First-principles data

Formula & Symmetry & System & Method & Average volume per atom [Å³ per atom] \\
\hline
TiMo2Si2C5 & R3m & -2% biaxial strain in the (0001) plane & PET-OMAD-S (machine-learned potential) & 11.4 \\
Al$_2$PSb & P3m1 & [11-20] axis strained uniaxially by -3% & DFT-r2SCAN & 24.3 \\
GaAl5N4P2 & P3m1 & at 1.5 GPa & rMS-RPBEl & 13.4 \\
AuCuAl2Te4 & I-42m & - & DFT-HSE06 & 28.8 \\
Zr$_3$V$_3$Au$_2$ & R32 & - & r²SCAN+D3(BJ) & 17.3 \\
SrCaO$_4$ & C2 & - & AM05 & 13.8 \\
Ca$_3$Ag$_2$Ga & Cmmm & - & WC & 24.0 \\
InBN2 & P-4m2 & - & PET-OMat-S (machine-learned potential) & 10.2 \\